RPBE run on Ti4CS [I-4m2] (remark: doubtful: it includes the strain energy of another functional's geometry) finished: formation energy = -0.65 eV per atom
LDA run on CoW2B2 [Immm] (remark: doubtful: it includes the strain energy of another functional's geometry) finished: formation energy = -0.54 eV per atom
LDA run on 2H-NbSe2, 2D form, 1 layer finished: formation energy = -0.84 eV per atom
LDA run on ordered Al0.75Ga0.25N [P63mc] (remark: doubtful: it includes the strain energy of another functional's geometry) finished: formation energy = -1.45 eV per atom
PET-OMat-S (machine-learned potential) run on Mn3Ge [Pm-3m] finished: formation energy = -0.14 eV per atom
r²SCAN run on IrPdGe2 [Pmc21] finished: formation energy = -0.43 eV per atom
r2SCAN+D4 run on Bi2Sb4Se3Te6 [C2/m], sheet, 1 layer (remark: doubtful: it includes the strain energy of another functional's geometry) finished: formation energy = -0.20 eV per atom
r²SCAN run on Na2PdC2 [P-3m1] finished: formation energy = -0.09 eV per atom